In4Ga5Bi in Pmmn; r²SCAN; Ga 4p-band center vs. EF (occupied states) -3.73 eV; number of 6s electrons per bismuth atom in filled states 1.7; Bi 6s-band center vs. EF (occupied states) -10.75 eV; number of 6p electrons per bismuth atom in filled states 3.1; Bi 6p-band center vs. EF (occupied states) -2.62 eV